Computed values

With r2SCAN+rVV10+SOC, we obtain for the (110) surface of Hf3ZrC4 (P4/mmm) (6.9 Å film) (remark: doubtful: it includes the strain energy of another functional's geometry) a surface energy σ of 2.14 J/m2.
Calculations on the (11-20) surface of RhCoCu2Al6 (P3m1) (4.1 Å film) with r²SCAN (remark: doubtful) yield an average DOS within approximately ±0.2 eV of the Fermi level of 0.565 states/eV per atom.
Calculations on tetragonal NbGa (I4_1/amd, no. 141) with PET-OMAD-S (machine-learned potential) yield a lowest Γ-point phonon frequency excluding acoustic modes (imaginary reported as negative) of 60.09 cm^-1.
Calculations on a neutral Ag-site vacancy in orthorhombic Ag2SnSiTe4 (Fmm2, no. 42) (32-atom cell) with HSE yield a theoretical width of the largest electronic gap close to EF of 0.662 eV and a theoretical E_LUMO − E_HOMO of 0.000 eV.
With MGGAC, we obtain for an I-for-S substitution (site 2 of 3) in a sheet of MoVS3Se (5.56% I) (remark: doubtful) a work function φ of 6.24 eV.
Calculations on monoclinic Mg2HfZr3N6 (C2/m, no. 12) with GGA-PBEsol yield an E_f of -1.70 eV per atom.
Calculations on a neutral Si vacancy (site 3 of 3) in Ca2Ni3ZnSi4 (P-4m2) (30-atom cell) with GGA-PBEsol yield an average DOS within approximately ±0.4 eV of the Fermi level of 0.476 states/eV per atom.
Calculations on a neutral W-site vacancy (next to 2 S and 4 Se) in monoclinic WSSe (Pm, no. 6) (24-atom cell) with r2SCAN+D3(BJ) yield a mean outward relaxation of the nearest neighbours around the defect of -0.007 Å and a maximum host-atom displacement Δr_max of 0.505 Å.